Simulation summary

- otherwise Cl-covered Si(001)-2×1, reaction BCl3(g) → BCl2* + Cl* (dissociative adsorption) at the two atoms of one dimer (bare Si and bare Si), 2.36 nm² cell: r2SCAN+rVV10 change in the cell's outward dipole (at the transition state, from the surface before the step) -0.13 e Å, Hirshfeld charge of the reacting B atom (at the transition state) 0.11 e, Hirshfeld charge of the reacting Cl atom (at the transition state) -0.07 e, change in the cell's outward dipole (with the products adsorbed, from the surface before the step) 0.01 e Å
- amorphous SiO2 slab carrying 4.1 F atoms per nm² of surface, etch step (*O)SiF3 + CHF3(g) → *OCHF2 + SiF4(g) (CHF3 breaking the last Si-O back bond; once the site has reacted with 1 HF), Si site, reactant r(Si-F) = 1.56, 1.57, 1.57 Å and r(Si-O) = 1.61 Å, rupture of the 1.61 Å bond, A_cell = 1.45 nm²: r2SCAN+rVV10 (remark: one patch of a glass that a learned potential made; one site of one small amorphous model; the surface is metastable, as it has a lower form) change in the cell's outward dipole (at the transition state, from the surface before the step) 0.11 e Å, change in the cell's outward dipole (after the step, with any gaseous product gone, from the surface before the step) -0.08 e Å
- Ge(111), with one H on each top Ge atom, etch step (*Ge)3GeH + HCl(g) → (*Ge)3GeCl + H2(g) (HCl replacing H), 1.25 nm² cell: r2SCAN+rVV10 change in the cell's outward dipole (at the transition state, from the surface before the step) -0.39 e Å, Hirshfeld charge of the reacting Ge atom (at the transition state) 0.16 e, Hirshfeld charge of the reacting Cl atom (at the transition state) -0.27 e, change in the cell's outward dipole (after the step, with any gaseous product gone, from the surface before the step) -0.21 e Å
- β-Si3N4(0001) (NH2: 6.0 nm⁻², NH: 6.0 nm⁻²), etch step (*N)2(*NH)Ti(NH2) + HF(g) + H2O(g) → (*N)2(*NH)TiF + H2O(g) + NH3(g) (HF replacing NH2, with H2O as the proton's relay; Ti in place of the reacting Si atom), 1.50 nm² supercell: r2SCAN+rVV10 change in the cell's outward dipole (after the step, with any gaseous product gone, from the surface before the step) -0.20 e Å